Calculated properties

Task: estimate the hybrid DFT (HSE06) result for the (100) surface of RbCuO2 in Cmcm (9.7 Å film).
Answer: surface energy 0.21 J/m²

Q: What does HSE12 give for the (11-20) facet of cesium hexafluoroaurate in R-3m, No. 166 (film thickness 12.1 Å) (remark: doubtful: it includes the strain energy of another functional's geometry)?
A: The surface energy is 0.07 J/m².

Task: estimate the hybrid DFT (HSE06) result for the (1 0 0) facet of CaRuNiGa2 in I-4m2, No. 119 (film thickness 8.3 Å) (remark: doubtful: it includes the strain energy of another functional's geometry).
Answer: surface energy 1.53 J/m²

Q: What does DFT (r2SCAN) give for the (1 0 1) facet of NbRu3Ge2 in P4/mmm, No. 123 (film thickness 11.4 Å)?
A: The surface energy is 2.01 J/m².

Q: What does HSEsol give for the (010) surface of Ca3Ga4Al2 in C2/m (4.4 Å film) (remark: doubtful: it includes the strain energy of another functional's geometry)?
A: The surface energy is 0.99 J/m².

Task: estimate the rMS-RPBEl result for the (1 1 0) facet of In2Te in C2/m, No. 12 (film thickness 12.4 Å) (remark: doubtful: it includes the strain energy of another functional's geometry).
Answer: surface energy 0.19 J/m²

Q: What does hybrid DFT (HSE06) give for the (001) surface of BaPt4In6 in I-42m (5.0 Å film) (remark: doubtful: it includes the strain energy of another functional's geometry)?
A: The surface energy is 1.01 J/m².

Task: estimate the LAK result for the (100) surface of AuSnAs in C2 (10.0 Å film) (remark: doubtful: it includes the strain energy of another functional's geometry).
Answer: surface energy 0.54 J/m²

Task: estimate the DFT (r2SCAN) result for the (1 1 0) facet of Heusler TiPd2Al in Fm-3m, No. 225 (film thickness 15.3 Å).
Answer: surface energy 1.58 J/m²

Q: What does DFT (PBEsol) give for the (1 0 1) facet of Zr4CuGa in P4/mcc, No. 124 (film thickness 6.1 Å)?
A: The surface energy is 1.84 J/m².

Task: estimate the r²SCAN+rVV10 result for the (0 1 0) facet of Nb3B4 in Immm, No. 71 (film thickness 6.6 Å).
Answer: surface energy 4.13 J/m²

Task: estimate the hybrid DFT (HSE06) result for the (0 1 0) facet of BaPd2Al5 in Immm, No. 71 (film thickness 14.6 Å) (remark: doubtful: it includes the strain energy of another functional's geometry).
Answer: surface energy 1.15 J/m²

Q: What does rev-vdW-DF2 give for the (100) surface of HfZrNb2Si2 in I4mm (3.8 Å film) (remark: doubtful: it includes the strain energy of another functional's geometry)?
A: The surface energy is 2.52 J/m².

Task: estimate the HISS+SOC result for the (1 1 0) facet of MgNi2Ga in P4/mmm, No. 123 (film thickness 8.3 Å) (remark: doubtful: it includes the strain energy of another functional's geometry).
Answer: surface energy 1.28 J/m²

Task: estimate the BEEF-vdW result for the (100) surface of HfMoGe in Pnma (10.4 Å film) (remark: doubtful: it includes the strain energy of another functional's geometry).
Answer: surface energy 2.75 J/m²

Task: estimate the TM result for the (1 1 0) facet of NbMnRuIr in F-43m, No. 216 (film thickness 6.5 Å) (remark: doubtful: it includes the strain energy of another functional's geometry).
Answer: surface energy 2.75 J/m²

Task: estimate the r²SCAN+SOC result for the (10-11) surface of TaZn3 in P63/mmc (9.4 Å film) (remark: doubtful: it includes the strain energy of another functional's geometry).
Answer: surface energy 2.26 J/m²

Task: estimate the DFT (r2SCAN) result for the (1 0 0) facet of CaPdAgSi2 in I-4m2, No. 119 (film thickness 4.2 Å).
Answer: surface energy 1.06 J/m²

Task: estimate the r²SCAN+D4+SOC result for the (11-20) facet of LaAu2In in P63/mmc, No. 194 (film thickness 12.0 Å) (remark: doubtful: it includes the strain energy of another functional's geometry).
Answer: surface energy 1.09 J/m²

Task: estimate the DFT (r2SCAN) result for the (0 1 0) facet of Ca2PtAu in Amm2, No. 38 (film thickness 7.8 Å).
Answer: surface energy 0.92 J/m²

Q: What does DFT (r2SCAN) give for the (110) surface of Ti5WCo4 in P4/mmm (8.5 Å film)?
A: The surface energy is 2.16 J/m².

Q: What does PET-OMAD-S (machine-learned potential) give for the (1 0 0) facet of LaSc2Ga2 in I4/mmm, No. 139 (film thickness 8.8 Å)?
A: The surface energy is 1.00 J/m².

Q: What does DFT (LDA) give for the (11-20) facet of ZrV3C4 in R-3m, No. 166 (film thickness 4.5 Å) (remark: doubtful: it includes the strain energy of another functional's geometry)?
A: The surface energy is 3.61 J/m².

Q: What does hybrid DFT (HSE06) give for the (11-20) surface of RbBrF2 in R-3m (9.1 Å film)?
A: The surface energy is 0.12 J/m².